DFT results

| formula | space group | system | functional | remark | result |
|---|---|---|---|---|---|
| free pair of neutral rubidium and osmium atoms | - | collision: head-on, energy: CM frame, electronic state: lowest found | scalar-relativistic PBE0 | not checked against measurements; lacks spin-orbit coupling, which matters here | r_min(E = 1 eV) 2.115 Å; r_min(E = 3 eV) 1.937 Å; r_min(E = 10 eV) 1.683 Å; r_min(E = 30 eV) 1.452 Å; r_min(E = 100 eV) 1.180 Å |
| clean β-Si₃N₄(0001) surface | - | band of the N-C stretch of CH3 bonded to N (mixed with the C-C stretch of CH3 bonded to C; skeletal bend at Si bonded to four N; the lower in wavenumber of 2 such; one mode per cell) at the reacting site after the step Hf(NEtMe)4 → Hf(NEtMe)3* + NEtMe*, cell area 1.5 nm² | r²SCAN+rVV10 | the product may have lower forms | ⟨d⟩ of the stretching bonds 1.496 Å; Cartesian harmonic force constant k coupling the two atoms along their bond 15.1 eV/Å²; weight of the assigned motion in the band 33 % |
| melt-quenched amorphous InGaZnO₄ (quench rate 270 K/ps) | - | O atom (bonded to 2 In and 1 Ga; 3.95 Å from the defect) at interstitial H (charge -1; as H on metal; nearest metals Zn at 1.7 Å, In at 1.8 Å, Zn at 2.9 Å, Ga at 3.2 Å and In at 3.4 Å) | LAK on r²SCAN geometries | such values missed their lab check; a learned potential made the glass; usually not the lowest form at this charge; includes a lasting rearrangement of the glass | ¹⁷O C_Q 4.40 MHz |
| the gas-phase reaction Hf(CH3)2Cp2 + C6H5OH → Hf(OC6H5)(CH3)2Cp + CpH | - | second reactant: a molecular model of a phenolic hydroxyl; surface modeled: an oxidised carbon mask, or a resist | ωB97M-V//ωB97X-D3(BJ) | not checked against measurements; part of the path wasn't followed, so the barrier may be higher | enthalpy barrier at 298 K with respect to the free reactants on the singlet potential energy surface 72.4 kJ mol⁻¹ |
| amorphous In-Ga-Zn oxide (In:Ga:Zn = 1:1:2) | - | O atom (bonded to 1 In and 2 Zn; 3.68 Å from the defect) at an O vacancy (charge +2; the missing O was bonded to 1 Ga and 2 Zn; nearest metals Zn at 2.4 Å, Zn at 2.5 Å, Ga at 3.0 Å, Zn at 3.6 Å and Zn at 3.6 Å) | DFT (r2SCAN) | not checked against measurements; a learned potential made the glass; without the cell's charged background, about 0.2 eV higher per unit of positive charge; with the core hole its sign may differ | O 1s binding energy shift in the initial-state approximation, relative to the O mean in the pristine film -0.46 eV; O 1s BE shift (initial state only, same atom, defective minus pristine) 0.01 eV |
| bare (110) facet of In₀.₅Ga₀.₅As | - | etch step HBr(g) → Br (on 1 Ga) + H (on 1 As) (HBr splitting its H-Br bond, starting over Ga and As), 1.46 nm² surface cell | r²SCAN+rVV10 | the alloy is an ordered stand-in | ZPE correction to E_ads before reaction 0.04 eV; ΔZPE of reaction (separated reactants → product) 0.06 eV |
| 2H-MoS₂ | - | sodium dopant on a molybdenum site | r²SCAN+rVV10 | - | QTAIM charge of the Na atom with the defect in the 0 charge state 0.81 e; QTAIM charge of the Na atom with the defect in the -3 charge state 0.81 e |
| elementary step CH₃CHOH* + * → CH₃CHO* + H* on W(110) | - | - | harmonic transition-state theory on optB88-vdW//rev-vdW-DF2 | the same calculation in rev-vdW-DF2 missed its lab check on barriers | log10 of the forward rate coefficient in s⁻¹ at 200 °C 8.0; log10 of the forward rate coefficient in s⁻¹ at 300 °C 8.9; log10 of the forward rate coefficient in s⁻¹ at 400 °C 9.5; log10 of the reverse rate constant in s⁻¹ at 300 °C, per site at unit coverages -3.2 |
| CaNi₂P₂ | I4/mmm, No. 139 | - | RPBE + Boltzmann transport | the same calculation in r2SCAN missed its lab check | electron mean free path in the a direction at 295 K, as the ρλ product over the electron-phonon resistivity 7.36 nm; c-axis electron mean free path at 295 K, ρλ/ρ_ph 10.3 nm; current-weighted average electronic mean free path in the a direction at 295 K 8.83 nm; c-axis electron mean free path at 295 K (current-weighted average) 11.2 nm |
| 4H-SiC | - | pair made of nitrogen at an interstitial site and oxygen at an interstitial site, 4H polytype, charge +1, on the C site with 4 Si at 1.89 Å, atom: Si with 1 N at 1.63 Å, 1 O at 1.73 Å and 2 C at 1.78 Å, 1.6 Å from the defect | HSE06 ΔSCF on r²SCAN geometries | such values missed their lab check; the frozen core may make Si's shifts 10 to 20% too large | silicon 2p core-electron binding energy minus its value at the same site in the defect-free lattice 0.94 eV; Si 2p core-level binding energy shift relative to the average over Si sites in the perfect crystal 0.95 eV |
| La,W co-doped antipolar orthorhombic Pbca HfO₂ with 12.5% La and 6.25% W on the cation sites | - | 0 GPa, Hf₂₆La₄W₂O₆₄ quasirandom supercell, single configuration | DFT (PBEsol) | not checked against measurements | shortest axis of the pseudocubic unit cell 5.076 Å; pseudocubic lattice parameter b_pc, with a_pc ≤ b_pc ≤ c_pc 5.120 Å; pseudocubic long-axis length 5.279 Å |
| the gas-phase dissociative ionization e⁻ + SiClBrI → SiClBr + I⁺ + 2 e⁻ | - | - | r²SCAN-D4//ωB97X-D3(BJ) | not checked against measurements | thermochemical threshold E_th(0 K) 12.10 eV |
| Pca2_1 ZrO₂ with 12.5 cat.% La filling consecutive cation layers one by one along the a axis and compensating V_O on 3.12% of O sites | - | unclamped Zr₂₈La₄O₆₂ supercell, homogeneous polarization inversion via centrosymmetric Pbcm, O shifting across the cation planes | r²SCAN+rVV10 | a more distorted form of the stress-free polar phase is lower; includes an atom's hop to another site | average relative displacement of anions and cations on polarization reversal 0.775 Å; average effective charge carried by an anion during switching -2.01 e |
| AlN (wurtzite), Y content 33.3% of cation sites | - | (0001) film, +2% biaxial strain, one Al₃₂Y₁₆N₄₈ SQS, single-domain | DFT (LDA) | not checked against measurements | elastic stiffness coefficient c11 (Voigt notation) 243 GPa; elastic stiffness coefficient c12 (Voigt notation) 127 GPa; elastic stiffness coefficient c13 (Voigt notation) 119 GPa; elastic stiffness coefficient c33 (Voigt notation) 199 GPa; elastic stiffness coefficient c44 (Voigt notation) 88 GPa |
| a free-standing (100) film of 5 cation layers cut from cubic (Fm-3m) HfO2 | - | bare, held to its symmetry | r²SCAN+rVV10 | not checked against measurements; keeps its phase only while its symmetry is held | effective coordination number (ECoN) of cation layer 1, counted from the surface (average of the two surfaces) 5.1; effective coordination number (ECoN) of cation layer 2, counted from the surface (average of the two surfaces) 7.2; effective coordination number (ECoN) of cation layer 3, counted from the surface (average of the two surfaces) 7.8 |
| PbS | Fm-3m, No. 225 | 1/2[1-10](111) slip | LDA on r²SCAN geometries | not checked against measurements; the crystal is soft or unstable, so it depends on the cell's height | unstable SFE with out-of-plane relaxation only 694 mJ/m² |
| clean Cu(111) | - | ordered monolayer of the carboxylic acid C7H6O2 (R-COOH → RCOO* + ½ H2, R = phenyl), 5.21 × 10¹⁴ molecules/cm², 2 per cell | r²SCAN+rVV10 on rev-vdW-DF2 geometries | not checked against measurements | per-molecule reaction energy ΔE_r (from the uncoated surface and gaseous reactant, ΔE_r < 0 favorable) -1.13 eV; φ (uncoated substrate) 4.97 eV |
| α-cristobalite SiO₂(101) slab terminated with F at an areal density of 4.9 nm⁻² | - | etch step (*O)SiF3 + H2O(g) → *OH + SiF3(OH)(g) (H2O breaking the last Si-O back bond; once the site has reacted with 2 HF), 1.63 nm² surface cell | HSE06-D3(BJ)//r²SCAN+rVV10 with a CCSD(T) cluster correction | r2SCAN+rVV10 missed its lab check on barriers | activation energy E_a with respect to the adsorbed reactant state 1.53 eV; transition-state energy minus the sum of the isolated reactant energies 1.03 eV; reverse activation barrier with respect to the adsorbed final state 1.35 eV |
| gas-phase ligand exchange Ru(C2H5)Cp(CO)2 + AlCl3 → RuCpCl(CO)2 + Al(C2H5)Cl2 | - | - | ωB97M-V//ωB97X-D3(BJ) | not checked against measurements; the saddle lies below the separated products | enthalpy barrier at 298 K with respect to the free reactants on the singlet potential energy surface 24.8 kJ mol⁻¹ |
| gas-phase reaction Zr(iBu)Cl3 → ZrHCl3 + Me2C=CH2 | - | - | ωB97M(2)//PBE0-D3(BJ) | not checked against measurements; the saddle lies below the separated products | ΔH‡ (298 K), one step 99.8 kJ mol⁻¹ |
| a-Ga-Zn-O (cation ratio Ga:Zn = 2:1) | - | O atom (bonded to 3 Zn; 3.12 Å from the defect) at an O vacancy (charge 0; the missing O was bonded to 2 Ga and 2 Zn; nearest metals Ga at 1.4 Å, Ga at 1.6 Å, Zn at 2.1 Å, Zn at 2.6 Å and Ga at 3.4 Å) | DFT (r2SCAN) | such values missed their lab check; a learned potential made the glass | ¹⁷O C_Q 5.05 MHz; asymmetry parameter η of the electric field gradient tensor 0.24 |
| third intermediate in the aqueous cleavage of the Ge-O bond of GeF3-OSiH3 (a cluster model of SiGe's oxide) by OH⁻ | - | 3 further explicit waters, etchant at 1 mol/L, associative path; at this point: adduct | ωB97M-V/SMD//B3LYP-D4 | - | Wiberg index of the scissile Ge–O bond to the leaving group 0.33; q_IAO(central Ge) 1.79 e; partial charge on the leaving oxygen from intrinsic atomic orbital analysis -0.84 e |
| wurtzite-structure AlN with an overall cation-site Y fraction of 25% and the dopants placed only in every other basal plane | - | fully relaxed Al₃₆Y₁₂N₄₈ supercell, single-domain | DFT (r2SCAN) | not checked against measurements | elastic stiffness coefficient c11 (Voigt notation) 278 GPa; elastic stiffness coefficient c12 (Voigt notation) 121 GPa; elastic stiffness coefficient c13 (Voigt notation) 114 GPa; elastic stiffness coefficient c33 (Voigt notation) 276 GPa; elastic stiffness coefficient c44 (Voigt notation) 65 GPa |
| elementary step CF₃C(O)O* + * → CF₃CO* + O* on Ru(0001) | - | - | r²SCAN+rVV10//rev-vdW-DF2 | the same calculation in rev-vdW-DF2 missed its lab check | activation barrier relative to the adsorbed reactant 0.70 eV |
| Hf₀.₅Zr₀.₅O₂ in the tetragonal P42/nmc phase with 6.25% silicon substitution on the cation sublattice | - | 0 GPa, Hf₁₅Zr₁₅Si₂O₆₄ quasirandom supercell, single configuration | r²SCAN+rVV10 | not checked against measurements; the tetragonal cell is distorted, and is tetragonal only on average; the cell is held, and may deform if free | direction-averaged optical permittivity 4.81 |
| Si₂N₂O | Cmc2₁, No. 36 | manganese dopant on a silicon site, lowest-energy configuration for each charge state | hybrid DFT (HSE06) | not checked against measurements | (-/2-) CTL above the VBM 3.78 eV; pressure coefficient of the (-1/-2) transition level relative to the valence band maximum 39 meV/GPa; rate of change with pressure of E_C − E_T for the (-1/-2) level 19 meV/GPa |
| LiAl | Fd-3m, No. 227 | interstitial aluminum | DFT (r2SCAN) | a host atom left its site as it relaxed; another form has nearly the same energy | relaxation volume in a 256-site supercell 33.2 Å3; shortest defect–Li distance 2.35 Å |
| conversion of surface-bound cyclo[C(CH₂CH₃)(O)CCHCHCHCH] to cyclo[C(CH₂CH₃)(O)CCCHCHCH] by O adatoms, with OH* as co-product, on Mo(321) | - | - | harmonic transition-state theory on r²SCAN+rVV10//rev-vdW-DF2 | the same calculation in rev-vdW-DF2 missed its lab check on barriers | lg(k_f/s⁻¹) at 200 °C, site-normalised, unit coverages 0.8; lg(k_f/s⁻¹) at 300 °C, site-normalised, unit coverages 3.1; lg(k_f/s⁻¹) at 400 °C, site-normalised, unit coverages 4.7; log10 of the reverse rate constant in s⁻¹ at 300 °C, per site at unit coverages 2.4 |
| gaseous GaCl2(OSiH3) | - | name: dichloro(siloxo)gallium | r²SCAN-D4//ωB97X-D3(BJ) | not checked against measurements | VIE 10.65 eV; adiabatic ionisation energy 10.02 eV; electron affinity (vertical) 0.49 eV; adiabatic electron affinity (AEA) 1.92 eV; VDE of the anion 3.28 eV |
| gaseous GeH2(py) | - | name: dihydrido(pyridine)germanium | B2GP-PLYP-D3(BJ)//ωB97X-D3(BJ) | not checked against measurements | VIE 7.44 eV; adiabatic ionisation energy 6.69 eV; electron affinity (vertical) 0.15 eV; adiabatic electron affinity (AEA) 0.51 eV; VDE of the anion 0.71 eV |
| hydroxylated wurtzite ZnO(0001) (5.6 bridging OH/nm²) | - | aniline adsorbed, 1.08 nm² supercell | ωB97M-V//r²SCAN+rVV10 | not checked against measurements; includes a rearrangement of the surface; the polar slab has an unscreened field | molecular adsorption energy, E(surface + molecule) − E(surface) − E(molecule) -1.66 eV |
| first transition state in the aqueous cleavage of the Ga-O bond of Ga(OH)2(H2O)-OSn(OH)3 (a cluster model of an oxide of In, Ga, Zn or Sn, such as IGZO or ITO) by HF with H3O⁺ | - | 3 further explicit waters, etchant at 1 mol/L, its parts already together, a path on which the metal first binds the new group; at this point: Ga-F forms and H transfer | B3LYP-D4/C-PCM | - | r(Ga–O_leaving) 1.890 Å; magnitude of the imaginary vibrational frequency 105 cm^-1; forming Ga–F bond distance 2.727 Å; angle of the bond being formed to the leaving-group bond 66 ° |